Simulation summary

crystal & system & method & remark & ¹⁷O quadrupole coupling constant (C_Q) [MHz] & electric field gradient asymmetry parameter \\
\hline
amorphous InGaZnO4 of low density (4.75 g/cm³) & O atom (bonded to 1 In, 1 Ga and 2 Zn; 3.14 Å from the defect) at an O vacancy holding two H (charge 0; as two H on metals; the missing O was bonded to 2 In and 1 Ga; nearest metals Ga at 1.9 Å, In at 2.3 Å, In at 2.3 Å, In at 3.5 Å and Zn at 4.0 Å) & r²SCAN & such values missed their lab check; a learned potential made the glass & -3.42 & 0.75 \\